Computed values

K3AlSb2 (Ibam) was studied in r2SCAN+rVV10, where its computed direct band gap equals 1.31 eV and its computed band gap in the presence of spin-orbit coupling equals 1.24 eV. Ag2CdGeTe3Se (Cm) was studied in r2SCAN+rVV10, where its G-modulus equals 13.3 GPa, its modulus of elasticity in tension equals 36.3 GPa, its Poisson's ratio σ equals 0.36, its crystallographic density Dx equals 5.95 g/cc, its bulk modulus of elasticity equals 44.5 GPa and its Ranganathan–Ostoja-Starzewski anisotropy index equals 0.89. HfZrNi (Fddd) was studied in r²SCAN, where its N(EF) including spin-orbit coupling equals 0.98 per eV per atom and its SOC-corrected cohesive energy equals 5.71 eV atom⁻¹. C6H16Cl4MnN2 (P21/m) was studied in r2SCAN+rVV10, where its Néel temperature equals 5.0 K, its MFA critical temperature Tc equals 13 K, its TCW equals -13 K, its magnon bandwidth equals 1.4 meV, its maximum spin wave speed c_max equals 1.2 km s⁻¹ and its lowest magnon velocity equals 0.22 km s⁻¹. CsHf2(PO4)3 (R-3c) was studied in r²SCAN, where its me* equals 3.00 m_0. Within r²SCAN, Nb3AuZn (P213) is found to have a N_4d(EF) of Nb in states/(eV·Nb atom) of 0.96, a N_5d(EF) of Au in states/(eV·Au atom) of 0.14 and a N_3d(EF) of Zn in states/(eV·Zn atom) of 0.020. SrB2S4 (R-3) was studied in r2SCAN shifted to the HSE06 gap, where its E_onset (direct absorption, α = 1/μm) equals 3.94 eV, its computed blueshift of the absorption onset from the bandgap equals 0.00 eV, its E_onset (direct absorption, α = 10/μm) equals 4.07 eV, its α_dir(589 nm) equals 0.00 per μm and its photovoltaic efficiency limit of a 0.5 μm film from direct optical transitions equals 0.1 %. Within r²SCAN, LuFe4Al8 (I4/mmm) is found to have a magnetization M of 0.5 Bohr magnetons per atom. Within HSE, ZnTiO3 (R-3c) is found to have a computed bandgap of 4.0 eV. In the lab, ZnTiO3 (R-3) shows a band gap of 3.06 eV. Y3Cu8Al3 (Immm) was studied in r²SCAN, where its Bader partial charge averaged over Y sites equals 1.70 e, its Bader partial charge averaged over Cu sites equals -0.95 e and its Bader partial charge averaged over Al sites equals 0.84 e. Within r²SCAN, Ba8Pd2Pt3 (C2/m) is found to have an electric field gradient (EFG) Vzz at palladium nuclei of 1.86 ×10²¹ V/m², a Pd-site field-gradient asymmetry parameter of 0.77, a Pd NQCC (absolute value) of 29.8 MHz and a position of the highest-frequency peak in the palladium NQR spectrum of 8.18 MHz. Within r2SCAN+rVV10, Ra(H2S)(SH)2 (Pmc21) is found to have a nearest-neighbour H–S distance of 1.35 angstrom and a nearest-neighbour Ra–S distance of 3.30 angstrom.